First-principles data

compound & symmetry & case & method & remark & result \\
\hline
alpha-antimony(III) telluride & - & selenium-on-tellurium substitution, on the 3a site with 6 Sb neighbours at a mean 3.17 Å, in the growth that favours it most, with chemical potentials relative to the elements of -0.54 eV for Se and -0.22 eV for Te & r2SCAN+rVV10 with HSE06 band edges & an unsure finite-size correction; not checked against measurements & defect formation energy ΔH$_D$,q (q = 0, E$_F$ = E$_V$) 0.12 eV; energy of defect formation with the Fermi level at the gap centre 0.12 eV \\
ZrO$_2$ (zirconium dioxide) & P4$_2$/nmc & carbon interstitial, in the growth that favours it most, with chemical potentials relative to the elements of 0 eV for C & r2SCAN with HSE06 band edges & a lower state may be missing; not checked against measurements & defect formation energy ΔH$_D$,q (q = -2, E$_F$ = E$_V$) 12.98 eV \\
Ga$_7$AlAs$_8$ & F$\bar{4}$3m & chromium-on-gallium substitution, an ordered alloy, on the 4a site with 4 As neighbours at a mean 2.46 Å, in the growth that favours it most, with chemical potentials relative to the elements of -0.75 eV for Cr and -0.86 eV for Ga & r2SCAN with HSE06 band edges & not checked against measurements & defect formation energy ΔH$_D$,q (q = +1, E$_F$ = E$_V$) 1.10 eV; defect formation energy ΔH$_D$,q (q = 0, E$_F$ = E$_V$) 1.43 eV; defect formation energy ΔH$_D$,q (q = -1, E$_F$ = E$_V$) 2.31 eV; defect formation energy ΔH$_D$,q (q = -2, E$_F$ = E$_V$) 3.85 eV; energy of defect formation with the Fermi level at the gap centre 1.43 eV \\
tetragonal PTO & - & iridium-on-titanium substitution, in the growth that favours it most, with chemical potentials relative to the elements of 0 eV for Ir and -7.22 eV for Ti & r2SCAN with HSE06 band edges & not converged with the cell's size; not checked against measurements & defect formation energy ΔH$_D$,q (q = +3, E$_F$ = E$_V$) -0.05 eV \\